bixbyite In2O3 (Ia-3), Mo atom occupying an In lattice site (Mo_In), charge +1, spin 1, on the In site with 6 O at a mean 2.19 Å, about C2 symmetry, nucleus: In with 6 O at 2.17 to 2.26 Å, 3.82 Å from the atom with the most spin, mean of 2 alike
functional: HSE06 hybrid DFT
remark: the isotropic part lacks core polarization
¹¹⁵In hyperfine A-tensor eigenvalue with the smallest absolute value: 15.3 MHz
¹¹⁵In A-tensor principal component (middle in magnitude): 15.6 MHz
¹¹⁵In hyperfine A-tensor eigenvalue with the largest absolute value: 17.6 MHz

ordered Sc0.125Al0.875N (Cm), Mn atom occupying a Sc lattice site (Mn_Sc), ordered phase of the alloy
functional: DD-RSH-CAM
remark: this method missed its lab check
lowest stable net charge: -1 e

a free-standing (101) film of 5 cation layers cut from tetragonal (P42/nmc) HfO2, indexed on a 3.6 × 3.6 × 5.2 Å cell, with 1 × (O replaced by 2 F) on each face per 45 Å² cell
functional: PBEsol on r²SCAN+rVV10 geometries
remark: not checked against measurements; the bare film is only metastable; it may have no barrier to the lower form; only metastable
energy of the exchange reaction between the bare film and HF, evolving H2O, per O replaced by 2 F (negative if exothermic): -2.391 eV

zircon (ZrSiO4), Al-F pair (Al_Si–F_O), charge -1, spin 1/2, about Cs symmetry, nucleus: F with 1 Al at 1.74 Å and 2 Zr at 2.25 to 2.36 Å, part of the defect, 2.25 Å from the atom with the most spin
functional: HSE06 hybrid DFT
remark: in a test radical the isotropic part was over 25% off the all-electron value
¹⁹F hyperfine A-tensor eigenvalue with the smallest absolute value: 27.6 MHz
intermediate-magnitude principal value of the ¹⁹F hyperfine tensor: -29.1 MHz
largest-magnitude ¹⁹F HFC tensor principal component: -30.6 MHz
AFC^core(¹⁹F): -9.20 MHz